Computed values

An ordered monolayer of the phosphonic acid C12H27O3P (R-PO(OH)2 → RPO3H* + ½ H2, R = dodecyl) on W(110) (clean surface) (coverage 3.54 molecules nm⁻², 1 per surface cell) was studied in rev-vdW-DF2, where its N_gauche in the tails equals 0 per cell, its mean number of adsorbate–substrate bonds equals 2 per molecule and its mean bond length between adsorbate O and surface W equals 2.15 Å.
An ordered monolayer of the sulfonic acid C10H5F17O3S (R-SO3H → RSO3* + ½ H2, R = 1H,1H,2H,2H-perfluorodecyl) on bare Cu(111) (3.04 molecules per nm², 1 per cell) was studied in rev-vdW-DF2, where its N_gauche in the tails equals 0 per cell, its mean number of adsorbate–substrate bonds equals 3 per molecule and its mean bond length between adsorbate O and surface Cu equals 2.18 Å.
Within rev-vdW-DF2, an ordered monolayer of the carboxylic acid C9H18O2 (R-COOH → RCOO* + ½ H2, R = octyl) on Ta(110) (clean surface) (coverage 3.72 molecules nm⁻², 2 per surface cell) (remark: a carboxylate has bent over, and binds through its carbon too) is found to have a N_gauche in the tails of 1 per cell, a mean number of adsorbate–substrate bonds of 7.5 per molecule, a mean bond length between adsorbate O and surface Ta of 2.18 Å and a mean bond length between adsorbate C and surface Ta of 2.54 Å.
Within rev-vdW-DF2, an ordered monolayer of the thiol C11H24OS (R-SH → RS* + ½ H2, R = 11-hydroxyundecyl) on Mo(110) (clean surface) (coverage 3.58 molecules nm⁻², 1 per surface cell) is found to have a N_gauche in the tails of 0 per cell, a mean number of adsorbate–substrate bonds of 3 per molecule and a mean bond length between adsorbate S and surface Mo of 2.47 Å.